PBEsol on r2SCAN+rVV10 geometries gives a shorted PbTiO$_3$ FeCAP (P4mm phase, (001) orientation) with SrO-terminated SrRuO$_3$(001) on both sides (17 cation planes thick, ending in TiO2, cubic perovskite SrRuO3 strained to fit the film, abrupt single-domain model, with Sn in place of all the outermost cations at its top interface, polarized toward the top interface) (remark: the same calculation in HSE06 missed its lab check; sensitive to spin; a band edge is near the Fermi level in r2SCAN+rVV10, so carriers may spill into the film) an electron injection barrier at the electrode from which the polarization points away of 0.98 eV, a φ$_{Bn}$ at the interface where P points from the film into the electrode of -0.18 eV, a hole barrier height for polarization directed away from the interface of 0.58 eV and a p-type Schottky barrier with polarisation pointing towards the interface of 1.74 eV.
harmonic transition-state theory on r2SCAN+rVV10//rev-vdW-DF2 gives the step in which adsorbed CH$_3$C(CH)CHC(CH$_3$)CH$_2$O and adsorbed O react to give adsorbed CH$_3$C(C)CHC(CH$_3$)CH$_2$O and adsorbed OH on Ru(10-11) (remark: the same calculation in rev-vdW-DF2 missed its lab check on barriers) a log₁₀(k$_1$/s⁻¹), forward step, per site with θ = 1 for each adsorbed reactant, T = 200 °C of -1.0, a log₁₀(k$_1$/s⁻¹), forward step, per site with θ = 1 for each adsorbed reactant, T = 300 °C of 1.5, a log₁₀(k$_1$/s⁻¹), forward step, per site with θ = 1 for each adsorbed reactant, T = 400 °C of 3.3 and a log10(k$_{rev}$/s⁻¹) at 300 °C, per site at unit coverages of 1.7.
r2SCAN gives Sr$_3$Tl$_5$ (Cmcm) (r2SCAN structure, axes b < a < c) an areal ballistic conductance for transport normal to the (001) plane of 0.271 ×10¹⁵ S/m², an areal ballistic conductance for transport normal to the (100) plane of 0.226 ×10¹⁵ S/m², an areal ballistic conductance for transport normal to the (010) plane of 0.221 ×10¹⁵ S/m², an areal ballistic conductance for transport normal to the (110) plane of 0.238 ×10¹⁵ S/m², an areal ballistic conductance for transport normal to the (101) plane of 0.250 ×10¹⁵ S/m² and an areal ballistic conductance for transport normal to the (011) plane of 0.253 ×10¹⁵ S/m².
r2SCAN gives nitrogen incorporated in place of oxygen in an amorphous oxide of In, Ga and Zn in the atomic ratio 2:2:1 (at an O site originally bonded to In at 2.10 Å, In at 2.11 Å, In at 2.16 Å, In at 2.65 Å, Fermi level at the conduction band minimum, against ½N2 and ½O2) (remark: a learned potential made the glass; not checked against measurements, and a related check on crystals missed; a single hole may be bound too weakly; one site in one model) an energy required to form the defect in charge state 0 of 4.65 eV.
r2SCAN + Boltzmann transport with a constant relaxation time gives Ca$_2$Cu$_6$P$_5$ (I4/mmm) (r2SCAN structure) (remark: this method missed its lab check on Hall coefficients for a constant mean free path) a low-field Hall coefficient R$_0$ for H ∥ a at T = 295 K of 5.67 ×10⁻¹⁰ m³/C, an ordinary Hall coefficient R$_0$ in the low-field limit (T = 295 K, H ∥ c, negative for electrons) of 1.37 ×10⁻¹⁰ m³/C and a directionally averaged low-field Hall coefficient R$_0$ at T = 295 K of 4.23 ×10⁻¹⁰ m³/C.
r2SCAN predicts that the 11 O atoms (those within 4 Å of the defect) at interstitial H (charge -1; as H on metal; nearest metals Ga at 1.6 Å, In at 2.1 Å, In at 2.7 Å, Zn at 3.3 Å and In at 3.4 Å) in InGaZnO$_4$ in the amorphous state (remark: not checked against measurements; a learned potential made the glass; usually not the lowest form at this charge; without the cell's charged background, about 0.2 eV higher per unit of positive charge) has an initial-state contribution to the mean oxygen 1s binding-energy shift from the same atoms in the absence of the defect of -0.09 eV.
CCSD(T)//ωB97X-D3(BJ) gives the gas-phase dissociative ionization e⁻ + Hdmap → (CH3)2NCH2C(CH3)OH + H⁺ + 2 e⁻ (parent molecule: 1-dimethylamino-2-propanol) a reaction threshold energy from thermochemistry at 0 K of 17.52 eV.
r2SCAN-D4//ωB97X-D3(BJ) predicts that electron-impact ion-pair formation from gas-phase C$_6$F$_{14}$ giving rearranged CF$_3$CFCF$_2$CF$_2$CF$_2$CF$_3$⁺ and F⁻ (parent molecule: perfluorohexane) (remark: not checked against measurements) has a reaction threshold energy from thermochemistry at 0 K of 10.85 eV.
r2SCAN+rVV10 gives a free-standing (111) film of 5 cation layers cut from polar orthorhombic (Pca21) Hf0.5Zr0.5O2 (polar axis c, Hf and Zr in alternate planes, at -1.5% biaxial strain, with 1 × (OH⁻ added on the positive face and H⁺ added on the negative face) per 44 Å² cell) (remark: not checked against measurements; sensitive to the arrangement of H; the k-mesh can miss a band edge) a surface ionization energy at the positive end of the polarization of 6.61 eV, an ionization energy (IE) at the face with negative polarization charge of 6.20 eV, an electron affinity (EA) on the face with positive polarisation charge of 2.35 eV, an electron affinity χ of the negatively poled surface of 1.94 eV and a theoretical band-gap energy (counting any surface states) of 4.3 eV.
HSE06-D3(BJ)//r2SCAN+rVV10 predicts that the reaction GeH3CH3(g) → GeH2CH3* + H* (dissociative adsorption) at two bonded surface atoms (bare Ge and bare Ge) on otherwise H-covered Ge(110) (1.36 nm² cell) (remark: not checked against measurements) has an adsorption energy of the reactant before it reacts (negative values mean binding) of -0.58 eV and an energy of the product relative to the separated reactants of -1.87 eV.
r2SCAN gives wurtzite AlN containing 33.3 at.% yttrium relative to total cations ((0001) film at +1% biaxial strain, one quasi-random Al32Y16N48 cell) (remark: not checked against measurements) an a-axis length of 3.384 Å and a c-axis lattice parameter of 5.127 Å.
B2GP-PLYP-D3(BJ)//ωB97X-D3(BJ) gives the gas-phase dissociative electron attachment e⁻ + SiMe3(CH2tBu) → SiMe2(CH2tBu)⁻ + CH3 (remark: not checked against measurements) a reaction threshold energy from thermochemistry at 0 K of 2.88 eV.
HSE06 predicts that an O vacancy defect near the interface of an amorphous Al$_2$O$_3$ film with a β-Ga$_2$O$_3$(-201) substrate (5.4 Å into the amorphous Al2O3 from interface 2, at a site bonded to 3 Al) (remark: one site in one model; one charge is only metastable; not converged with the cell's size; a lower structure may be missing; this method missed its lab check; includes rebonding) has a vertical level above valence band of β-Ga2O3 (charge +1 to +2) of 2.03 eV, an ionic relaxation energy in charge state +2 after a vertical transition from charge state +1 of 2.75 eV and a configuration coordinate displacement ΔQ for the +2/+1 transition of 11.9 amu^½ Å.
rev-vdW-DF2//r2SCAN+rVV10 predicts that the reaction MoO2Cl2 → MoO2Cl2* (between the inhibitors) at a full inhibitor layer of acetylacetone (enol) (bound by Hacac → C5H7O2* + ½ H2; 3.4 per nm²), less one molecule per cell, on bare TiN(100) slab (1.78 nm² cell) (remark: not checked against measurements; the adsorbed precursor is ionized, so this holds only at about one per cell; the top may be a constrained point on the way into the layer) has a transition-state energy relative to the adsorbed state of 0.24 eV.
PBEsol predicts that randomly placed Si vacancies in RhSi (P2$_1$3) (6.2 per 100 lattice sites, or 12% of the Si sites) has an atomic RMSD from ideal lattice sites of 0.08 Å and a largest principal strain against the perfect crystal at equal volume (in any cell, uncertain by up to 2 points) of 0.2 %.
r2SCAN+rVV10 gives the etch step NF3(g) → F (on 3 W) + NF2 (on 1 W) (NF3 breaking its N-F bond) on bare WC(0001), ending in W (0.88 nm² cell) (remark: not checked against measurements) an intrinsic barrier from the adsorbed state of 0.13 eV, a relative energy of the transition state, with the separated reactants as zero of -0.46 eV, a reverse barrier of 3.70 eV and an overall activation barrier (maximum energy increase from any state to a subsequent one) of 0.13 eV.
r2SCAN predicts that Nb segregated to the coincidence interface between Mo(110) and N-terminated wurtzite AlN(000-1) (one solute atom per 0.84 nm², matched at 6:5 surface cells, rotated by 19.5°, AlN strained by 1.4% and -0.6%) (remark: not checked against measurements; an idealized interface, with no sites tried inside the AlN; includes a transfer of charge that parted faces wouldn't have) has a fracture-surface segregation energy of a solute from a substitutional site in bulk Mo to the AlN fracture surface, negative if bound of -3.51 eV.
B3LYP-D4/C-PCM gives intermediate 2 of the aqueous Si(OH)$_3$-OSiH$_3$ + HF reaction (Si-O bond breaking, cluster model of SiO$_2$) (1 further explicit water, etchant at 1 mol/L, associative path; at this point: adduct) a length of the Si–O bond to the leaving group of 1.908 Å, a Si-F bond length (entering group) of 1.699 Å and an angle between the newly bound group and the leaving group at the reaction center of 178 deg.
rev-vdW-DF2 gives the loss of one H atom from adsorbed NH$_2$NH to the Ni(111) surface, leaving NHNH* and H* (remark: this method missed its lab check) a forward barrier E$_a$,fwd, referenced to the adsorbed reactant of 1.26 eV.
r2SCAN+rVV10 gives Si0.5Ge0.5(100), with OH on each dimer's Si and H on its Ge, on alternate sides of the row, after replacing 2.4 OH per nm² by F (1.23 nm² cell) (remark: one random arrangement of the alloy) a mean Bader charge before modification of surface Si bonded to 1 F of the added atoms of 1.08 e, a mean net atomic charge (Bader) after modification, surface Si with 1 added F neighbours of 1.02 e, an average intact back-bond distance to Ge and Si prior to modification, for surface Si subsequently coordinated by 1 added F of 2.405 Å and an average bond length d$_{avg}$ of unbroken back bonds to Ge and Si (modified surface, surface Si bonded to 1 added F) of 2.400 Å.
r2SCAN-D4/SMD//B3LYP-D4 predicts that the aqueous cleavage of the Ge-O bond of GeF3-OGe(OH)3 (a cluster model of GeO2) by F⁻ (3 further explicit waters, etchant at 1 mol/L, associative path) (remark: this method missed its lab check) has a free energy of the pre-reaction complex with respect to the isolated reactants at 25 °C of 2.7 kJ mol⁻¹, a ΔG for forming the first intermediate, an adduct, from the separate reactants at 25 °C of -76.3 kJ mol⁻¹, a ΔG$_{TS2}$ relative to the free reactants (Ge-O bond forming, T = 25 °C) of -66.5 kJ mol⁻¹, a G(INT2, adduct) − G(separated reactants) at 25 °C of -99.4 kJ mol⁻¹, a ΔG(TS3, 3 H transfers) vs. separated reactants at 25 °C of -74.2 kJ mol⁻¹ and a Gibbs energy of the third reaction intermediate (adduct) minus the summed Gibbs energies of the individual reactants at 25 °C of -84.2 kJ mol⁻¹.
PBEsol at r2SCAN's lattice gives the N$_{Si}$–N$_{i}$ pair in diamond cubic Si (Fd-3m) (charge 0, C2 symmetry, local vibrational mode: the 3rd highest of 4, shared by the defect's N and N) a harmonic wavenumber for a supercell of 64 lattice sites with single-k-point sampling of 717 cm-1.
r2SCAN+rVV10 predicts that H2O adsorbed on a full inhibitor layer of butylphosphonic acid (bound by BuPO3H2 + OH* → PC4H10O3* + H2O; 3.3 per nm²) on a-HfO$_2$ (6.7 OH/nm²) (1.19 nm² cell) (remark: this method missed its lab check on layers' densities and losses; includes a rearrangement of the surface; one patch of a glass that a learned potential made) has a molecular adsorption energy, E(surface + molecule) − E(surface) − E(molecule) of -0.88 eV.
r2SCAN predicts that the inversion domain boundary of the type IDB* on (10-10) in InP (P6$_3$mc) (remark: not checked against measurements) has a fault energy per unit area of 176 mJ/m².